We ran DD-r²SCANH on chalcostibite CuSbS2 [Pnma] (-2.4% biaxial strain in the (001) plane, other dimensions held) and found that its computed bandgap is 1.6 eV. When CuSbS2 (Pnma) is measured, the optical gap is 1.5 eV (surface oxidised to antimony oxide, optical measurements).